crystal  system  theory  remark  thermochemical threshold at 0 K [eV]
the gas-phase dissociative ionization e⁻ + NiCl2(OMe2) → NiCl(OMe2)⁺ + Cl + 2 e⁻  -  PBE0-D3(BJ)//ωB97X-D3(BJ)  not checked against measurements  10.92
appearance of Cl⁺ from gaseous SCl3 under electron impact (co-products: SCl2 + 2 e⁻)  -  ωB97M-V//ωB97X-D3(BJ)  not checked against measurements  13.65
dissociative electron attachment to gas-phase BCl2(OH) forming OH⁻ and BCl2  -  r²SCAN-D4//ωB97X-D3(BJ)  not checked against measurements  4.42
the gas-phase dissociative ionization e⁻ + Ti(C5Me5) → Ti + C5Me5⁺ + 2 e⁻  -  ωB97M-V//ωB97X-D3(BJ)  not checked against measurements; a ground state's spin is unsure  9.98
the gas-phase ion-pair formation e⁻ + Mo(iPr)F5 → Mo(iPr)F4⁺ (as loosely held pieces) + F⁻ + e⁻  -  PBE0-D3(BJ)//ωB97X-D3(BJ)  not checked against measurements; a ground state's spin is unsure; DFT may falsely share the charge between the ion's pieces  8.68
formation of the PHBr⁺/Br⁻ ion pair in electron collisions with free PHBr2 molecules  -  CCSD(T)//ωB97X-D3(BJ)  not checked against measurements  8.24
gas-phase dissociative ionization e⁻ + AlMe3(SMe2) → AlMe3 + Me2S⁺ + 2 e⁻  -  PBE0-D3(BJ)//ωB97X-D3(BJ)  not checked against measurements  9.21
gas-phase dissociative electron attachment e⁻ + SiF(NHMe) → Si(NHMe) + F⁻  -  PBE0-D3(BJ)//ωB97X-D3(BJ)  not checked against measurements  2.88
gas-phase ion-pair formation e⁻ + SnMe(OH)2 → Sn(OH)2⁻ + CH3⁺ + e⁻  -  CCSD(T)//ωB97X-D3(BJ)  not checked against measurements  10.02
the gas-phase dissociative ionization e⁻ + ZrF4(NCMe) → ZrF4⁺ + MeCN + 2 e⁻  NCMe: acetonitrile  B2GP-PLYP-D3(BJ)//ωB97X-D3(BJ)  not checked against measurements  14.84
the gas-phase dissociative ionization e⁻ + CuCp → Cu⁺ + Cp + 2 e⁻  -  CCSD(T)//ωB97X-D3(BJ)  not checked against measurements  10.37
gas-phase dissociative ionization e⁻ + HfF4(PMe3) → HfF3(PMe3) + F⁺ + 2 e⁻  -  B2GP-PLYP-D3(BJ)//ωB97X-D3(BJ)  not checked against measurements  24.36